DFT results

Q: What does HSE give for interstitial Pt in zinc-blende BP (space group F-43m) (remark: a lower state may be missing; a further charge may be stable; this method missed its lab check)?
A: The lowest stable charge is 0.00 e.